compound	space group	case	functional	E(+/0) - E_VBM [eV]	E_CBM - E(+/0) [eV]
Sn2Zn2As3P	C2, no. 5	Al(Zn) defect	r²SCAN+rVV10 with HSE06 band edges	0.96	0.00